Computed values

* BiNiO3 [R3]: r2SCAN+U and HSE06 (remark: signs depend on the cell's orientation) d11 1.2 pC/N, d14 -2.4 pC/N, d15 -3.2 pC/N, d22 -2.0 pC/N, d31 0.5 pC/N, d33 4.9 pC/N
* CuZnW2O8 [P1]: r2SCAN and HSE06 (remark: signs depend on the cell's orientation) d21 -2.9 pC/N, d22 0.7 pC/N, d23 -3.9 pC/N, d24 -7.4 pC/N, d25 -15.4 pC/N, d26 -2.0 pC/N